Calculated properties

Mg2Cu3Ga (P4132) / r2SCAN / net spin moment: 0.00 μ_B/atom